DFT results

amorphous In-Zn oxide (In:Zn = 1:5), Zn atom (with a share of the trapped electrons; neighbours O at 1.96 and 2.02 Å; H at 1.76 Å; nearest metal Zn at 2.51 Å; 1.71 Å from the defect) at an O vacancy with one H 2.7 Å away (charge -1; as H on metal; the missing O was bonded to 4 Zn; the metals nearest to the vacant site are Zn at 1.6 Å, Zn at 1.7 Å, Zn at 1.7 Å, Zn at 2.8 Å and Zn at 3.1 Å) | LAK on r²SCAN geometries (remark: such values missed their lab check; a learned potential made the glass; metals trap two of the electrons, and in HSE06 such forms are almost never as stable as charge +1) | ⁶⁷Zn quadrupolar coupling constant C_Q 11.0 MHz | quadrupolar asymmetry 0.75
amorphous gallium zinc oxide with an atomic Ga:Zn ratio of 1:2, Zn atom (bonded to 4 O; 3.29 Å from the defect) at an O vacancy holding one H (charge +1; as H on metal; the missing O was bonded to 2 Ga and 1 Zn; nearest metals Zn at 1.9 Å, Ga at 2.0 Å, Ga at 2.4 Å, Zn at 3.2 Å and Ga at 3.3 Å) | HSE06 on r²SCAN geometries (remark: such values missed their lab check; a learned potential made the glass) | ⁶⁷Zn quadrupolar coupling constant C_Q 21.2 MHz
amorphous indium zinc oxide with an atomic In:Zn ratio of 1:2, Zn atom (bonded to 4 O; 3.87 Å from the defect) at an O vacancy holding two H (charge +2; as one H on metal and a hydroxyl; the missing O was bonded to 1 In and 3 Zn; nearest metals Zn at 1.7 Å, In at 1.9 Å, Zn at 2.2 Å, Zn at 2.7 Å and In at 3.3 Å) | HSE06 on r²SCAN geometries (remark: such values missed their lab check; a learned potential made the glass; the sign means little, as η is near 1) | ⁶⁷Zn quadrupolar coupling constant C_Q -13.5 MHz
amorphous gallium zinc oxide with an atomic Ga:Zn ratio of 1:5, Zn atom (bonded to 4 O; 3.99 Å from the defect) at an O vacancy (charge +2; the missing O was bonded to 1 Ga and 2 Zn; nearest metals Zn at 1.8 Å, Zn at 1.8 Å, Ga at 2.9 Å, Zn at 3.1 Å and Zn at 3.5 Å) | HSE06 on r²SCAN geometries (remark: such values missed their lab check; a learned potential made the glass) | ⁶⁷Zn quadrupolar coupling constant C_Q -27.5 MHz
amorphous In-Ga-Zn-O (In:Ga:Zn = 1:3:6), Zn atom (bonded to 4 O; 3.33 Å from the defect) at an O vacancy holding two H (charge 0; as two H on metals; the missing O was bonded to 1 Ga and 3 Zn; nearest metals Ga at 1.6 Å, Zn at 2.1 Å, Zn at 2.2 Å, Zn at 2.7 Å and Zn at 3.4 Å) | LAK on r²SCAN geometries (remark: such values missed their lab check; a learned potential made the glass) | ⁶⁷Zn quadrupolar coupling constant C_Q -18.9 MHz
amorphous In-Ga-Zn-O (In:Ga:Zn = 2:1:3), Zn atom (bonded to 4 O; 3.87 Å from the defect) at an O vacancy (charge 0; the missing O was bonded to 2 In and 2 Zn; nearest metals Zn at 1.4 Å, In at 1.8 Å, Zn at 1.9 Å, In at 2.5 Å and In at 3.5 Å) | DFT (r2SCAN) (remark: such values missed their lab check; a learned potential made the glass) | ⁶⁷Zn quadrupolar coupling constant C_Q 24.4 MHz | quadrupolar asymmetry 0.28
amorphous indium zinc oxide with an atomic In:Zn ratio of 1:3, Zn atom (bonded to 4 O and 1 H; to 5 O without the defect; 2.13 Å from the defect) at an O vacancy holding two H (charge 0; as two H on metals; the missing O was bonded to 1 In and 3 Zn; nearest metals In at 2.0 Å, Zn at 2.1 Å, Zn at 2.1 Å, Zn at 2.3 Å and In at 3.3 Å) | DFT (r2SCAN) (remark: such values missed their lab check; a learned potential made the glass) | ⁶⁷Zn quadrupolar coupling constant C_Q -19.1 MHz | quadrupolar asymmetry 0.61
amorphous gallium zinc oxide with an atomic Ga:Zn ratio of 1:1, Zn atom (bonded to 4 O; 3.90 Å from the defect) (the lower in coupling of 2 such) at an O vacancy (charge 0; the missing O was bonded to 1 Ga and 3 Zn; nearest metals Zn at 1.4 Å, Zn at 1.8 Å, Zn at 2.1 Å, Ga at 2.2 Å and Ga at 3.5 Å) | LAK on r²SCAN geometries (remark: such values missed their lab check; a learned potential made the glass) | ⁶⁷Zn quadrupolar coupling constant C_Q 23.3 MHz